Compound	System	Method	Remark	Shortest Cl_ads–Hf_surf bond distance [angstrom]	Shortest Si_ads–O_surf bond distance [angstrom]	Shortest O-H···Cl hydrogen bond length, from surface H to acceptor Cl [angstrom]	Maximum adsorption-induced Si–Cl bond length change [angstrom]
SiCl4 adsorbed on hydroxylated monoclinic HfO2(-111), with 2.3 terminal OH and 2.3 bridging OH per nm²	coverage 0.76 per nm², intact	r2SCAN+rVV10	at best metastable, as a reacted form is lower in r2SCAN+rVV10	2.70	1.70	2.22	0.237